Calculated properties

formula  case  functional  remark  result
amorphous SiO2 of ordinary density, built by bond switching  reaction Si-O + HF → Si-F + H-O of one molecule with one Si-O bond, at the bond with the lowest transition state found  r2SCAN on r2SCAN+rVV10 geometries  barely checked against measurements; the glass is a bond-switching model; probably about 0.2 eV too low, to judge by coupled cluster on molecules; the attacked bond doesn't fully break  barrier to reaction from the molecule's energetically most favourable state beside the bond 0.62 eV
H-passivated Si(100)-(2×1), each dimer atom bonded to one H  reaction Si-H* + Si2Cl6 → Si-Si(SiCl3)Cl2* + HCl (ligand exchange on a hydrogen-ended surface; SiCl3 = trichlorosilyl), 1.18 nm² surface cell  RPBE//r2SCAN+rVV10  not checked against measurements  transition-state energy relative to the adsorbed state 2.15 eV; apparent barrier referenced to separated reactants 2.71 eV; backward barrier from the adsorbed products 1.02 eV; maximum uphill energy along the full pathway through desorption, from any state to any later one 2.71 eV
H/Si$_{0.5}$Ge$_{0.5}$(100)-(2×1) at a coverage of one H on each dimer atom  etch step (*Si)GeH3 + *Si-H → *Si + *Si + GeH4(g) (GeH4 leaving, with a neighbour's H; once the site has reacted with 2 H2), initial coordination shell of the reacting Ge: 3 H at 1.53, 1.53 and 1.54 Å plus 1 Si at 2.39 Å, scissile bond 2.39 Å, supercell area 1.22 nm²  rev-vdW-DF2//r2SCAN+rVV10  r2SCAN+rVV10 missed its lab check on barriers; one random arrangement of the alloy  activation energy E$_{a}$ 2.01 eV